DFT results

Within rev-vdW-DF2, an ordered monolayer of the phosphonic acid C11H25O3P (R-PO(OH)2 → RPO3H* + ½ H2, R = undecyl) on bare (100)-oriented copper surface (5.26 × 10¹⁴ molecules/cm², 2 per cell) (remark: not checked against measurements) is found to have a work function of the uncoated surface of 4.81 eV. A Ga atom (bonded to 4 O; 2.61 Å from the defect) at an O vacancy holding one H (charge -1; as H on metal; the missing O was bonded to 2 Ga and 1 Zn; nearest metals Ga at 1.7 Å, Ga at 1.9 Å, Zn at 2.4 Å, Ga at 2.6 Å and Ga at 3.7 Å) in non-crystalline In–Ga–Zn oxide with [In]:[Ga]:[Zn] = 2:1:1 was studied in HSE06 on r2SCAN geometries (remark: such values missed their lab check; a learned potential made the glass; the structure isn't a minimum in HSE06; metals trap two of the electrons, and in HSE06 such forms are almost never as stable as charge +1), where its quadrupole coupling C_Q of ⁷¹Ga equals -17.6 MHz. a regular Hf-O bond near the interface of monoclinic HfO2(001) on amorphous SiO2 (0.3 Å into the monoclinic HfO2 from interface 1, total charge 0, reaction: Hf-O + H2O → Hf-OH + H-O) was studied in HSE06 (remark: one path at one site in one model; not checked against measurements), where its energy of the initial state relative to the neutral site alone and H2O in the gas equals -0.64 eV, its energy of the transition state relative to the neutral site alone and H2O in the gas equals 0.86 eV and its energy of the final state relative to the neutral site alone and H2O in the gas equals -0.07 eV. the gas-phase silylation reaction SiCl(CH3)3 + SiH4 → CH3SiCl(CH3)SiH3 + CH4 was studied in transition-state theory with Eckart tunneling on CCSD(T)//ωB97X-D3(BJ) (remark: not checked against measurements), where its log10 of the rate constant in cm³ molecule⁻¹ s⁻¹ (100 °C, high-pressure limit) equals -57.7, its log10 of the rate constant in cm³ molecule⁻¹ s⁻¹ (200 °C, high-pressure limit) equals -48.5, its log10 of the rate constant in cm³ molecule⁻¹ s⁻¹ (300 °C, high-pressure limit) equals -42.3 and its log10 of the rate constant in cm³ molecule⁻¹ s⁻¹ (400 °C, high-pressure limit) equals -38.0. F⁺ fragment ion production via e⁻ + SiF2(OH)2 → SiF(OH)2 + F⁺ + 2e⁻ in the gas phase was studied in PBE0-D3(BJ)//ωB97X-D3(BJ) (remark: not checked against measurements), where its thermochemical threshold energy at 0 K equals 24.20 eV. An oxygen interstitial (O(i)) in monoclinic zirconia in P2_1/c (charge +2, atom: Zr with 8 O at 2.05 to 2.29 Å, 2.3 Å from the defect) was studied in HSE06 ΔSCF on r2SCAN geometries (remark: such values missed their lab check, which had only other elements), where its core-level Zr 3d binding-energy shift (relative to the perfect crystal) equals 0.72 eV. the aqueous oxidation of the Ga-P bond of Ga(OH)2(H2O)-PH2 (a cluster model of GaP) by H2O2 with H3O⁺ (3 further explicit waters, etchant at 1 mol/L, its parts already together, multistep oxidation) was studied in LC-ωPBE-D3(BJ)/SMD//B3LYP-D4 (remark: this method missed its lab check; includes the metal's uptake of water; the metal may hold too few waters), where its Gibbs energy of the third intermediate relative to the separated reactants (with the bond whole and a new group other than water on the metal after the oxidant has split, 25 °C) equals -371.7 kJ/mol, its Gibbs energy of the fourth transition state relative to the separated reactants (2 H transfers, 25 °C) equals -355.1 kJ/mol, its Gibbs energy of the fourth intermediate relative to the separated reactants (with the bond whole and a new group other than water on the metal after the oxidant has split, 25 °C) equals -363.8 kJ/mol, its Gibbs energy of the fifth transition state relative to the separated reactants (Ga-P breaks, 25 °C) equals -350.0 kJ/mol and its Gibbs energy of the product complex relative to the separated reactants (25 °C) equals -390.1 kJ/mol. a lone Ru adatom at a step of Rh(100) whose edge runs along a close-packed row was studied in RPBE (remark: the same calculation in r2SCAN+rVV10 missed its lab check on metal adatoms; functionals disagree on its spin), where its adsorption energy at the step's foot, from the free atom (negative if bound) equals -5.139 eV.